First-principles data

The C_N-C_Si complex in beta-silicon nitride (space group #176) (charge -1, on the N site with 3 Si at 1.73 to 1.74 Å, atom: C with 1 C at 1.37 Å and 2 Si at 1.81 Å, part of the defect) was studied in r2SCAN ΔSCF (remark: such values missed their lab check), where its C 1s binding energy minus that of carbon substituting for silicon in charge state 0 equals -7.33 eV, its initial-state component of the C 1s XPS chemical shift, referenced to carbon substituting for silicon in the 0 charge state equals -7.03 eV and its final-state component of the C 1s CLS (vs. C_Si with q = 0) equals -0.30 eV.

A C atom (bonded to 3 Si at 1.78 to 1.81 Å; 1.9 Å from the defect's centre; 1.2 Å into the 4H-SiC from the interface) at interstitial H (charge -1; 0.6 Å into the amorphous SiO2 from the interface) in a stack of SiO2/4H-SiC(1-100) stack was studied in r2SCAN ΔSCF on HSE06 geometries (remark: atoms' shifts narrowly missed their lab check; one small model of the interface; the H stays a proton, with its electrons on the stack's own atoms), where its C 1s XPS chemical shift from the mean binding energy in the defect-free 4H-SiC interior equals -2.01 eV.

Within PBEsol ΔSCF on r2SCAN geometries, C on N's site next to O on N's site in wurtzite AlN (space group P63mc) (charge 0, atom: C with 4 Al at 1.88 to 1.90 Å, part of the defect) (remark: such values missed their lab check) is found to have a C 1s binding energy minus that of carbon substituting for nitrogen in charge state -1 of 0.62 eV.

Within r2SCAN ΔSCF on r2SCAN+rVV10 geometries, a C atom (in CF; bonded to F, and to 2 Si and Ni of the surface) of reacted CF2 (split into CF (on Ni and Si) and F (on Si)) on bare, unpassivated NiSi(010) (space group No. 62, Pnma setting, b shortest) (θ = 0.89 nm⁻²) (remark: not checked against measurements; the thin slab distorts; the surface is metastable, as it has a lower form; other products may be lower) is found to have a C 1s binding energy shift relative to C bonded to 2 F in gas-phase CF2, with the work function of the adsorbate-free surface added of -9.19 eV, a carbon 1s chemical shift (initial-state part, relative to carbon bonded to 2 F in CF2 vapour, after adding the work function of the surface without adsorbates) of -3.00 eV and a screening contribution to the C 1s binding energy shift with respect to C bound to 2 F in gaseous CF2, with the work function of the adsorbate-free surface added of -6.19 eV.